An O atom (bonded to 1 In, 1 Ga and 1 Zn at 1.83 to 2.10 Å) in amorphous InGaZnO4 (cooled at 3 K/ps) (defect-free, quenched sample 7) was studied in LAK on r2SCAN geometries (remark: such values missed their lab check; a learned potential made the glass), where its ¹⁷O quadrupolar coupling constant C_Q equals 4.42 MHz.
Within DFT-r2SCAN, an O atom (bonded to 1 In, 1 Ga and 2 Zn; 3.66 Å from the defect) at interstitial H (charge -1; as H on metal; nearest metals Ga at 1.5 Å, Zn at 1.7 Å, Ga at 2.9 Å, Ga at 3.3 Å and Ga at 3.4 Å) in amorphous In-Ga-Zn oxide (In:Ga:Zn = 1:4:1) (remark: such values missed their lab check; a learned potential made the glass; usually not the lowest form at this charge) is found to have a ¹⁷O quadrupolar coupling constant C_Q of -3.03 MHz and a quadrupolar asymmetry parameter η_Q of 0.53.
An O atom (bonded to 2 In and 2 Ga at 1.91 to 2.40 Å) in amorphous InGaZnO_x (In/Ga/Zn molar ratio 2/1/1) (defect-free, quenched sample 4) was studied in DFT-r2SCAN (remark: such values missed their lab check; a learned potential made the glass), where its ¹⁷O quadrupolar coupling constant C_Q equals 1.18 MHz and its quadrupolar asymmetry parameter η_Q equals 0.79.
Within DFT-r2SCAN, an O atom (bonded to 2 In and 2 Zn at 1.95 to 2.19 Å) (the higher in coupling of 2 such) in amorphous In-Ga-Zn oxide (In:Ga:Zn = 5:1:3) (defect-free, quenched sample 2) (remark: such values missed their lab check; a learned potential made the glass) is found to have a ¹⁷O quadrupolar coupling constant C_Q of -1.15 MHz and a quadrupolar asymmetry parameter η_Q of 0.34.
Within r2SCAN with semicore states, an O atom (bonded to 1 In, 1 Ga and 1 Zn at 1.84 to 2.25 Å) in amorphous InGaZnO_x (In/Ga/Zn molar ratio 3/1/2) (defect-free, quenched sample 5) (remark: such values missed their lab check; a learned potential made the glass; the sign means little, as η is near 1) is found to have a ¹⁷O quadrupolar coupling constant C_Q of -3.48 MHz.
Within LAK on r2SCAN geometries, an O atom (bonded to 1 In and 2 Ga; 3.56 Å from the defect) at an O vacancy holding one H (charge -1; as H on metal; the missing O was bonded to 3 In; nearest metals In at 1.7 Å, In at 2.1 Å, In at 2.3 Å, Ga at 3.0 Å and Zn at 3.1 Å) in amorphous InGaZnO_x (In/Ga/Zn molar ratio 4/2/3) (remark: such values missed their lab check; a learned potential made the glass; it may ionize in a larger cell; metals trap two of the electrons, and in HSE06 such forms are almost never as stable as charge +1) is found to have a ¹⁷O quadrupolar coupling constant C_Q of 5.20 MHz.
Within LAK on r2SCAN geometries, an O atom (bonded to 3 In and 1 Zn at 1.99 to 2.35 Å) in amorphous InGaZnO_x (In/Ga/Zn molar ratio 3/1/1) (defect-free, quenched sample 2) (remark: such values missed their lab check; a learned potential made the glass) is found to have a ¹⁷O quadrupolar coupling constant C_Q of 3.24 MHz.
An O atom (bonded to 3 In; to 3 In and 1 Zn without the defect; 2.67 Å from the defect) at interstitial H (charge -1; as H on metal; nearest metals In at 1.9 Å, In at 2.0 Å, In at 2.7 Å, In at 2.9 Å and In at 3.4 Å) in amorphous InZnO_x (In/Zn = 5/1) was studied in HSE06 on r2SCAN geometries (remark: such values missed their lab check; a learned potential made the glass; usually not the lowest form at this charge; includes a lasting rearrangement of the glass; the sign means little, as η is near 1), where its ¹⁷O quadrupolar coupling constant C_Q equals 4.37 MHz.